transition-state theory on HSE06-D3(BJ)//r²SCAN+rVV10 predicts that the reaction O-H* + Ti(C5Me5)(OMe)3 → O-Ti(OMe)3* + C5Me5H (first ligand exchange) on hydroxylated anatase-phase TiO2 (001), terminal OH site density 4.7 per nm² (1.28 nm² supercell) (remark: r2SCAN+rVV10 missed its lab check on barriers; a barrierless path may exist; a lower path may exist) has a log k (base 10, s⁻¹) referenced to the adsorbed state, T = 100 °C of -7.7, a log k (base 10, s⁻¹) referenced to the adsorbed state, T = 200 °C of -3.3, a log k (base 10, s⁻¹) referenced to the adsorbed state, T = 300 °C of -0.4 and a log k (base 10, s⁻¹) referenced to the adsorbed state, T = 400 °C of 1.6. r²SCAN on r²SCAN+rVV10 geometries gives the reaction Si-O + HF → Si-F + H-O of one molecule with one Si-O bond in non-crystalline CaMgSi2O6 (at one typical 1.67 Å bond of the attacked SiO4 unit, leaving O shared by 2 Si and 1 Ca, its other bonds at 88° and 111° to this one) (remark: barely checked against measurements; a learned potential made the glass; other bonds change too; probably about 0.2 eV too low, to judge by coupled cluster on molecules; the search is unsure in glasses with a metal) an energy of the transition state with respect to the separated reactants (free molecule and glass) of 0.64 eV. PBEsol on rescaled r²SCAN geometries predicts that an extra Cl atom in amorphous Ti35Al15N50 (in one cell, at the most stable site, with nearby atoms Al 2.47, Ti 2.47, Ti 2.57, Al 2.74, N 2.79, N 2.83 Å away, without zero-point energy) (remark: not checked against measurements; the glass itself settled at a site, which makes this unsure; a cell of the glass isn't fully settled; a most stable site has a host atom moved to another place, and a lower one may have been missed; a learned potential made the glass) has a solution energy per atom at the most stable site relative to Cl2 gas of -2.15 eV. PBEsol on HSE06 geometries predicts that S on O's site next to Sr on Hf's site in monoclinic HfO2 (P21/c) (charge -1, spin 1/2, on the O site with 3 Hf at a mean 2.08 Å, about C1 symmetry, nucleus: Sr with 6 O at 2.27 to 2.47 Å and 1 S at 2.92 Å, part of the defect, 2.92 Å from the atom with the most spin) (remark: this charge is never the stable one) has a CQ(⁸⁷Sr) of 63.7 MHz and a spin density integrated over the atom's Voronoi cell of 0.019 electrons. r²SCAN on HSE06 geometries gives Na_Mg-N_O in MgO (charge -1, spin 1/2, about C4v symmetry, nucleus: O with 6 Mg at 2.09 to 2.14 Å, 2.94 Å from the atom with the most spin, mean of 4 alike) (remark: in a test radical the isotropic part was over 25% off the all-electron value) an isotropic ¹⁷O hyperfine constant A_iso of -5.51 MHz and an anisotropic part b of the ¹⁷O hyperfine interaction (A∥ = a_iso + 2b) of -3.48 MHz. transition-state theory on RPBE gives a single Ag adatom at a close-packed step of fcc Co(100) (remark: the same calculation in r2SCAN+rVV10 missed its lab check on barriers) a hop-over (roll-over) step-descent rate per path at 25 °C of 36000 s⁻¹, a hop-over (roll-over) step-descent rate per path at 100 °C of 1.3e+06 s⁻¹, a hop-over (roll-over) step-descent rate per path at 250 °C of 7.3e+07 s⁻¹ and a hop-over (roll-over) step-descent rate per path at 400 °C of 6.9e+08 s⁻¹. RPBE//r²SCAN+rVV10 predicts that the reaction N2H4(g) + C2H5* → N2H3* + C2H6(g) (exchange with a surface group; the molecule's H atom bonds to the surface group's C atom, and the rest of the molecule stays on the surface) at a surface Ga atom on otherwise clean GaN(11-20) (a neighbouring N bears H, 1.14 nm² cell) (remark: not checked against measurements) has a reactant adsorption energy (negative if bound) of -1.04 eV, a reaction energy after desorption of the gaseous product, relative to the separated reactants of -0.32 eV, a ΔE_rxn from the separated reactants to the separated products, at the most favourable site found of -0.98 eV, an energy change from separated reactants to products still adsorbed on the surface of -0.04 eV and a desorption energy of the volatile product of -0.28 eV. r²SCAN+rVV10 predicts that the reaction O-H* + O-Pd(acac)* → (O)2Pd* + Hacac (later ligand exchange; following O-H* + Pd(acac)2 → O-Pd(acac)* + Hacac; the grafted Pd is bonded to one O and one OH of the surface) on a-SiO2 at a surface coverage of 4.1 OH/nm² (cell area 1.45 nm²) (remark: this method missed its lab check on barriers; may be largely strain; one patch of a glass that a learned potential made; the path ends above the lowest product, and the step's own rise may be far lower) has an overall Ea (max. rise from any state to a later state, incl. desorption) of 3.69 eV. PBEsol on HSE06 geometries predicts that Nb on Zr's site next to a vacancy of O in monoclinic ZrO2 (P21/c) (charge -1, spin 1, on the O site with 4 Zr at a mean 2.21 Å, about C1 symmetry) has an integrated spin density summed over all Nb sites of 1.23 electrons, an integrated spin density summed over all O sites of 0.47 electrons and an integrated spin density summed over all Zr sites of 0.31 electrons. transition-state theory on RPBE with r²SCAN+rVV10's prefactor predicts that a single Ru adatom on Pt(111) under 1.5% of biaxial compression (remark: not checked against measurements) has a hop frequency per pathway in the easiest direction at 25 °C of 1.1e+09 s⁻¹, a hop frequency per pathway in the easiest direction at 100 °C of 5.1e+09 s⁻¹, a hop frequency per pathway in the easiest direction at 250 °C of 3e+10 s⁻¹ and a hop frequency per pathway in the easiest direction at 400 °C of 8.2e+10 s⁻¹. PBEsol predicts that cleavage through a sheet of Al on Fe sites in the (100) plane of Fe (Im-3m) (3.22 Al per nm² or 1 per 4 primitive cells of the plane, neutral cell, cut between atomic planes 1.39 Å apart) has a max. atomic magnetic moment (rigid cleavage, fully separated) of 2.90 μ_B. HSE06 on r²SCAN geometries predicts that an extra La atom in amorphous GeO2 (charge +1, mean over cells) (remark: not checked against measurements; a learned potential made the glass; a lower path may be missing) has a diffusion barrier for 10 Å of travel starting at the global-minimum site of 3.32 eV.